First-principles data

calcium chloride, (001)-oriented slab, thickness t ≈ 10 Å by HSE06@PBE -> computed band gap 6.38 eV
Ge3Si2C (Cm), neutral Ge vacancy (site 2 of 6), 36-atom cell by LAK -> density of states within about 0.4 eV of the Fermi level 0.120 states/eV per atom
CdHgS2 (R3m), (11-20) surface plane, 8.3 Å thick film by GGA-PBEsol -> surface energy 0.33 J/m2
Cd2ZnS2Se (I-4m2), (100) surface, 4.1 Å film by GGA-PBEsol -> mean distance to the nearest neighbour 2.370 Å, distance between the film's outermost nuclei 4.315 Å, shortest distance between two atoms 2.234 Å
ilmenite-type MnGeO3 (R-3), Sn substituting for Ge, 1 in 8 by WC -> net spin moment of the cell 0.000 μB, largest spin moment on one atom 4.425 μB
GeSi3 (P2/m), (001) surface, 6.7 Å film, hydrogen-capped by revPBE (remark: doubtful) -> surface energy relative to the bulk and H2 molecules 0.228 J/m²
K3Ta2NbO9 (P4/mmm), neutral O vacancy (site 2 of 4), 30-atom cell by HSE (remark: doubtful: the moment doesn't fit the electron count, so bands are partly filled on this k-mesh) -> computed widest gap near the Fermi level 2.815 eV, computed gap between filled and empty levels 0.000 eV, net spin moment of the cell 1.494 μB, largest spin moment on one atom 0.197 μB
BiSb3Se3Te3, sheet by HSE (remark: doubtful) -> electron affinity 4.57 eV
GeSi7 (Pm) by GGA-PBE -> computed widest gap near the Fermi level 0.343 eV, computed gap between filled and empty levels 0.343 eV
Sn2NBr (Pmn21), 2D sheet, layer number N = 1 by PBE0@PBE -> computed smallest direct gap 1.642 eV
TaNbC2 (R-3m), neutral vacancy on the C sublattice, 28 atoms/cell by GGA-PBEsol -> density of states within about 0.4 eV of the Fermi level 0.357 states/eV per atom
rhenium nitride tetrachloride (I4), neutral vacancy on the Re sublattice, 24 atoms/cell by HSE06@PBE -> computed gap between filled and empty levels 1.075 eV, net spin moment of the cell 1 μB, largest spin moment on one atom 0.247 μB
Hf3ZrC4 (Pmmm), neutral vacancy on the Hf sublattice (site 1 of 2), 32 atoms/cell by GGA-PBE -> density of states within about 0.4 eV of the Fermi level 0.259 states/eV per atom
chalcopyrite cadmium germanium arsenide (I-42d), (110) surface plane, 12.6 Å thick film by LDA -> electron affinity 4.42 eV
CoCu2 (I4/mmm), (001) surface plane, 22.0 Å thick film by GGA-PBEsol -> net magnetic moment 0.53 μB/atom
Cd3Hg3S3Te2Se (P31m) by Stillinger-Weber (force field) -> volume 28.2 Å³/atom
lead(II) sulfide, 2D sheet by RPBE -> electron affinity 2.47 eV
β-Ge3N4 (P63/m), neutral Ge-on-N antisite (site 2 of 2), 28-atom cell, Ge-rich by GGA-PBEsol -> formation energy 4.16 eV
MgZnO2 (R3m), (11-20) surface plane, 9.8 Å thick film by GGA-PBE -> computed band gap 1.84 eV; vs experimental value: Mg0.5Zn0.5O (alloy): band gap = 4.5 eV (film, metastable solid solution)
tetragonal perovskite BTO by HSEsol -> computed widest gap near the Fermi level 3.281 eV, computed gap between filled and empty levels 3.281 eV; vs experimental value: band gap = 3.2 eV (undoped)
Pt6Si2Ge (P-6) by GGA-PBEsol -> density of states within about 0.4 eV of the Fermi level 0.207 states/eV per atom
TiNbC2 (R-3m), B atom occupying a C lattice site, 1-in-14 replacement by r2SCAN+rVV10 (remark: doubtful: it includes the strain energy of another functional's geometry) -> substitution energy 0.58 eV
Ge6Si (C2/m), neutral vacancy on the Ge sublattice (site 5 of 6), in the germanium-rich limit, using a cell of 56 atoms by GGA-PBE (remark: doubtful) -> formation energy 2.08 eV
MnP-type nickel monosilicide (Pnma), (100) surface plane, 5.1 Å thick film by GGA-PBEsol -> density of states within about 0.2 eV of the Fermi level 0.739 states/eV per atom